With HSE06, we obtain for N in an interstitial position in monoclinic zirconia [P2₁/c] (lowest formation energy configuration for each q) (remark: not checked against measurements) a defect level E(+1/-1) − Ev, hydrostatic strain with ΔV/V₀ = -1.5% of 2.581 eV, a defect level E(+1/-1) − Ev, hydrostatic strain with ΔV/V₀ = +1.5% of 2.537 eV, a (+1/-1) charge transition level above the VBM at -2% biaxial strain in the (001) plane of 2.580 eV, a (+1/-1) charge transition level above the VBM at +2% biaxial strain in the (001) plane of 2.531 eV, a thermodynamic transition level ε(+1/-1) relative to the valence band maximum, uniaxial stress along [100] giving -1% strain of 2.582 eV and a thermodynamic transition level ε(+1/-1) relative to the valence band maximum, uniaxial stress along [100] giving +1% strain of 2.519 eV.